DFT results

crystal  space group  system  functional  remark  result
Ta2RuNiSn2 (110) surface  I-42d  6.4 Å film  r²SCAN  -  surface energy σ 2.2 J m-2
Cu3P2O8  R3  -  PBE0  not the ground state; doubtful  calculated largest energy gap near the Fermi level 4.158 eV